First-principles data

compound	symmetry	functional	ΔHf [eV per atom]
TaPtS4	#10	PBE+D3(BJ)	-0.66
In3Ga2Sb4As	Imm2	PET-OMat-S (machine-learned potential)	-0.13